DFT results

GaBSb2 [P3m1], neutral vacancy on the Ga sublattice (site 2 of 2), cell size N_atoms = 32
functional: WC
DOS near E_F (about ±0.4 eV): 0.156 states/eV per atom

AgCu3As4S4 [Pm]
functional: GGA-PBEsol
DOS near E_F (about ±0.4 eV): 0.107 states/eV per atom

AgAl6 [C2/m]
functional: GGA-PBEsol
DOS near E_F (about ±0.4 eV): 0.381 states/eV per atom

Ta2VC3 [P-3m1], neutral vacancy on the Ta sublattice, cell size N_atoms = 24
functional: r²SCAN
DOS near E_F (about ±0.4 eV): 0.319 states/eV per atom

InSnO3Br [Pmmm], Bi substituting for Sn, 1 out of 4
functional: GGA-PBE
DOS near E_F (about ±0.4 eV): 0.265 states/eV per atom

rutile-type IrO2, neutral vacancy on the O sublattice, cell size N_atoms = 24
functional: RPBE
DOS near E_F (about ±0.4 eV): 0.477 states/eV per atom

dhcp Cu, Zn on a lattice site (site 1 of 2), with 6.25% zinc
functional: GGA-PBE
DOS near E_F (about ±0.4 eV): 0.290 states/eV per atom

SiC [Pmma], P substituting for Si (next to 4 C), 1 out of 16
functional: GGA-PBEsol
DOS near E_F (about ±0.4 eV): 0.204 states/eV per atom

MgPbCSe [R3m], neutral Se-on-C antisite defect, cell size N_atoms = 28
functional: GGA-PBEsol
DOS near E_F (about ±0.4 eV): 0.226 states/eV per atom

NbWTi2O8 [Cm]
functional: r²SCAN
DOS near E_F (about ±0.4 eV): 0.149 states/eV per atom

MoNbSe4 [P-6m2], Cl substituting for Se (next to 3 Nb), with 25% chlorine
functional: DFT-LDA
remark: doubtful: the average over energy may be far from the value at the Fermi level itself, and can even change the other way
DOS near E_F (about ±0.4 eV): 0.032 states/eV per atom

SnSTe [P3m1], Ga substituting for Sn (site 2 of 4), with 25% gallium
functional: r²SCAN
DOS near E_F (about ±0.4 eV): 0.316 states/eV per atom